DFT results

Within PBE, stannite copper manganese tin sulfide (+1.5% uniaxial strain along [100]) (remark: doubtful) is found to have a mean ε_trans of -0.564 %.

Within PET-OMat-S (machine-learned potential), Cs2Ge2Br3I3 [Cm] (-3.6% biaxial strain in the (001) plane) is found to have an E_strained − E_unstrained of 8.215 meV/atom and an avg. in-plane stress (+ = tension) of -0.911 GPa.

A two-dimensional structure of C (carbon) (+1% uniaxial strain in its plane, at right angles to a shortest lattice vector) was studied in CHGNet 0.3.0 (machine-learned potential) (remark: without LO-TO splitting), where its highest optical phonon frequency at Γ equals 1179 cm⁻¹.

HfZrS4 [P-4m2] was studied in GLLB-SC, where its calculated lowest direct bandgap equals 2.006 eV.

Sr2GaSbO6 [P4/mmm] was studied in MACE-MPA-0 (machine-learned potential), where its formation energy from the elements equals -2.3 eV atom⁻¹.

MnFeO3 [R3c] (at 12 GPa) was studied in PBE+U (remark: doubtful), where its D(E) averaged from about 0.2 eV below to about 0.2 eV above EF equals 0.443 states/eV per atom and its spin polarization P close to the Fermi level equals -18.21 %.

Within PET-OMAD-S (machine-learned potential), SnSi5 [Imm2] (-3% biaxial strain in the (001) plane) (remark: without LO-TO splitting) is found to have a highest optical phonon frequency at Γ of 507 cm⁻¹.

CuNiTi2O6 [R3] was studied in PBE, where its D(E) averaged from about 0.2 eV below to about 0.2 eV above EF equals 0.419 states/eV per atom, its spin polarization P close to the Fermi level equals -95.18 % and its largest single-site spin moment (m_max) equals 1.567 Bohr magnetons.

Within r2SCAN, Ti2InN [P63/mmc] (-1.5% uniaxial strain along [0001]) is found to have a D(E) averaged from about 0.2 eV below to about 0.2 eV above EF of 0.574 states/eV per atom, an E_strained − E_unstrained of 2.042 meV/atom and an applied uniaxial stress (σ > 0 for tension) of -2.711 GPa.

Within HSE06@PBE, SnGe2SiO8 [P2/m] is found to have a calculated lowest direct bandgap of 3.594 eV.

Within PBEsol, Fe3Co2Pt [P-3m1] is found to have a net magnetization of 2.1 Bohr magnetons per atom.

GaAlN2 [P3m1] was studied in HSE06@PBE, where its calculated lowest direct bandgap equals 4.219 eV.

InSbSeTe2 [Imm2] (+2.4% biaxial strain in the (001) plane) was studied in PBEsol, where its a equals 4.363 Å, its unit-cell edge length b equals 6.200 Å, its length of lattice vector c equals 21.55 Å, its ρ_calc equals 6.502 g/cm3, its mean NN distance equals 2.989 Å and its minimum distance from In to its nearest neighbors equals 2.958 Å.

Within MACE-MPA-0 (machine-learned potential), Pt7Si4 [P-6m2] is found to have a frequency of the lowest Γ-point optical mode (negative values denote imaginary frequencies) of -123.0 cm⁻¹.

Within PBEsol, LuAl2GaO6 [R3] is found to have a calculated bandgap energy of 4.0 eV.

Within PET-OMat-S (machine-learned potential), Li2Pt7Pd7 [C2] (remark: without LO-TO splitting) is found to have a highest optical phonon frequency at Γ of 340 cm⁻¹.

Within PBE+D3(BJ), In4Se3S [R3m] (at 2 GPa) is found to have an a of 3.966 Å, a length of lattice vector c of 47.48 Å, a ρ_calc of 5.609 g/cm3, a mean NN distance of 2.611 Å, a minimum distance from In to its nearest neighbors of 2.545 Å and a d_max from In to its first coordination shell of 2.765 Å.

Mn2FeTe3 [R-3c] (+3% biaxial strain in the (0001) plane, other dimensions held) was studied in PET-OMat-S (machine-learned potential), where its E_strained − E_unstrained equals 12.09 meV/atom and its avg. in-plane stress (+ = tension) equals 2.858 GPa.

Ba4HfZr3O12 [Im-3m] was studied in LDA, where its cell volume per atom equals 14 Å^3/atom.

Zn2SSe [P-4m2] was studied in r2SCAN (remark: doubtful: it includes the strain energy of another functional's geometry), where its structural energy difference relative to the P3m1 form equals -3.82 meV/atom.

NaY2FeO6 [R-3] (+1.5% uniaxial strain along [0001]) was studied in LDA, where its net magnetization equals 0.3 Bohr magnetons per atom.

GaAlB2N4 [P-6m2] was studied in rev-vdW-DF2, where its a equals 2.911 Å, its length of lattice vector c equals 12.78 Å, its ρ_calc equals 3.087 g/cm3 and its mean NN distance equals 1.681 Å.

Within PBE, Mo4TiN5 [R-3m] (on the lattice of Zr4TiN5) is found to have a D(E) averaged from about 0.2 eV below to about 0.2 eV above EF of 0.654 states/eV per atom.

spinel Y2CdS4 [Fd-3m] (+1% biaxial strain in the (001) plane) was studied in PBEsol, where its frequency of the lowest Γ-point optical mode (negative values denote imaginary frequencies) equals 52.23 cm⁻¹.